G0W0@r2SCAN run on orthorhombic Ac3AlSe6 (#36) finished: quasi-particle gap from single-shot GW = 3.37 eV
a hydrogen-like model (on r2SCAN's band mass) run on Ca6Si2O (P21/c), interstitial H (remark: a hydrogen-like estimate) finished: donor level below the CBM = 0.01 eV, ionisation energy of the defect's deepest level with respect to the closer band edge = 0.01 eV
DFT (r2SCAN) run on orthorhombic Rb2ZnSnSe4 (#70) finished: bulk modulus B = 14 GPa
the study of adsorption in HSE06 (starting from r2SCAN's structures) run on orthorhombic Y3VO6 (#36), (1 1 0)-oriented surface, slab: large finished: E_ads of OH (HSE06) = -1.77 eV
DFT (r2SCAN) run on Pt5In (Cmmm) finished: density ρ = 19.00 g/cc, energy relative to the most stable decomposition products = 4 meV per atom, E_coh = 5.42 eV/atom, N(EF) = 0.97 per eV per atom
r2SCAN+U run on monoclinic FePO4·H2O (#15) finished: OH adsorption free energy = 2.50 eV, η_OER = 1.27 V, reaction free energy of the OH* → O* step = 2.29 eV
r2SCAN+U with independent particles and HSE06's gap, at 589 nm run on spinel CoFe2O4, gap: HSE06, wavelength: 589, thickness: 500 finished: refractive index n at 589 nm (below the direct band gap) = 2.36, birefringence at 589 nm (if below the direct band gap) = 0.000
a search for hops corrected in HSE06 (with a learned potential, which alone relaxed some or all structures) run on mayenite electride (Ca6Al7O16) finished: HSE06-calculated migration energy Em of Cu_i along the easiest route = 2.327 eV
hybrid DFT (HSE06) run on triclinic La8RuV7O32 (#1) finished: theoretical E_gap = 2.13 eV
r2SCAN+rVV10 run on Tm2TeS2 (Pnma), no spin finished: density ρ = 7.67 g/cc
r2SCAN+rVV10 run on rhombohedral CaSiF6 (#148) finished: density ρ = 3.03 g/cc, energy relative to the most stable decomposition products = -71 meV per atom, E_coh = 5.35 eV/atom; vs experiment: CaSiF6 (tetragonal): density 2.662 g/cm³
DFT (r2SCAN) run on LiNi3Ga4 (Im-3m) finished: net magnetization = 0.00 μ_B/atom